According to AK13, a calcium dopant on a scandium site (CaSc) (site 2 of 2) in tetragonal Sc2InAlN4 in P4mm, no. 99 (1-in-8 replacement) (remark: doubtful: the moment doesn't fit the electron count, so bands are partly filled on this k-mesh) has a net spin moment of the cell of 0.750 μB and a largest spin moment on one atom of 0.099 μB.